A surface Cu atom (bonded to 9 Cu, and to O of the adsorbate; 0.1 Å above the adsorbate-free surface's top heavy atom) beside reacted SOCl2 (split into OS (on Cu) and 2 × Cl (on Cu)) on bare Cu(111) slab (adsorbed at a surface density of 1.14 × 10¹⁴ per cm²) was studied in r2SCAN ΔSCF on r2SCAN+rVV10 geometries (remark: other products may be lower), where its Cu 2p3/2 core-level binding energy (CLBE, Fermi-level reference, aligned to one measured peak) equals 932.48 eV, its Cu 2p3/2 chemical shift referenced to the substrate's own Cu 2p3/2 line equals -0.32 eV, its initial-state contribution to the Cu 2p3/2 core-level shift relative to the substrate peak equals -0.11 eV and its relaxation contribution to the Cu 2p3/2 chemical shift with respect to the substrate peak equals -0.21 eV.